Simulation summary

formula & case & method & remark & shortest edge length of the pseudo-cubic unit cell [Å] & intermediate pseudocubic lattice parameter [Å] & pseudocubic long-axis length [Å] \\
\hline
polar Pca2₁ phase of ZrO$_2$ with 6.25 cat.% Lu and compensating vacancies on 1.56% of O sites & lattice-matched to the polar phase's (001) plane under 0% biaxial strain, own minimum-energy orientation, cation disorder from a single Zr$_{30}$Lu$_2$O$_{63}$ SQS & r2SCAN+rVV10 & not checked against measurements & 5.071 & 5.106 & 5.274 \\
antipolar orthorhombic (Pbca) Hf0.5Zr0.5O2 with Al on 6.25% of the cation sites and compensating vacancies on 1.56% of the O sites & clamped to the polar phase's (001) plane at +1% biaxial strain, in its own lowest orientation, one quasi-random Hf15Zr15Al2O63 cell & LDA & not checked against measurements & 4.917 & 5.027 & 5.230 \\
Hf$_{0.5}$Zr$_{0.5}$O$_2$:Sc,W (12.5 and 6.25 cat%, respectively) in the monoclinic P21/c phase & stress-free, Hf$_{13}$Zr$_{13}$Sc$_4$W$_2$O$_{64}$ SQS supercell, one configuration & r²SCAN & not checked against measurements & 5.114 & 5.184 & 5.291 \\
monoclinic (P21/c) HfO2 with La on 9.38% of the cation sites and V on 9.38% of the cation sites & stress-free, one quasi-random Hf26La3V3O64 cell & r2SCAN+rVV10 & not checked against measurements & 5.120 & 5.179 & 5.349 \\
Ca/Ta co-doped orthorhombic Pbcn HfO$_2$ with 3.12% Ca and 6.25% Ta on the cation sites & stress-free, Hf$_{29}$Ta$_2$CaO$_{64}$ SQS supercell, one configuration & r²SCAN & not checked against measurements & 4.903 & 5.225 & 5.748 \\
antipolar orthorhombic Pbca Hf$_{0.5}$Zr$_{0.5}$O$_2$ with cation fractions of 6.25% yttrium and 6.25% tantalum & lattice-matched to the polar phase's (001) plane under -2% biaxial strain, own minimum-energy orientation, cation disorder from a single Hf$_{14}$Zr$_{14}$Y$_2$Ta$_2$O$_{64}$ SQS & r2SCAN+rVV10 & not checked against measurements & 4.949 & 5.150 & 5.248 \\
selenium-substituted monoclinic Hf$_{0.5}$Zr$_{0.5}$O$_2$, space group P21/c, with Se on 6.25% of anion sites & stress-free, Hf$_{16}$Zr$_{16}$O$_{60}$Se$_4$ SQS supercell, one configuration & r2SCAN+rVV10 & not checked against measurements & 5.206 & 5.244 & 5.295 \\
antipolar orthorhombic Pbca ZrO$_2$ with cation fractions of 3.12% magnesium and 6.25% tantalum & stress-free, Zr$_{29}$Ta$_2$MgO$_{64}$ SQS supercell, one configuration & r2SCAN+rVV10 & not checked against measurements & 5.017 & 5.072 & 5.245 \\
antipolar orthorhombic (Pbca) ZrO2 with N on 3.12% of the anion sites and compensating vacancies on 1.56% of the O sites & clamped to the polar phase's (001) plane at 0% biaxial strain, in its own lowest orientation, Zr32O61N2 cell & r²SCAN & not checked against measurements & 5.075 & 5.106 & 5.281 \\
monoclinic (P21/c) HfO2 with Y on 9.38% of the cation sites and V on 9.38% of the cation sites & stress-free, one quasi-random Hf26Y3V3O64 cell & PBEsol & not checked against measurements & 5.095 & 5.150 & 5.321 \\
monoclinic (P21/c) HfO$_2$ with La on 6.25% of cation sites and H on 3.12% of anion sites & stress-free, Hf$_{30}$La$_2$O$_{62}$H$_2$ SQS supercell, one configuration & LDA & not checked against measurements & 5.080 & 5.171 & 5.224 \\
polar Pca2₁ phase of HfO$_2$ with 6.25 cat.% Sc and compensating vacancies on 1.56% of O sites & lattice-matched to the polar phase's (111) plane under +2% biaxial strain, own minimum-energy orientation, cation disorder from a single Hf$_{30}$Sc$_2$O$_{63}$ SQS & r²SCAN & not checked against measurements & 5.068 & 5.107 & 5.286 \\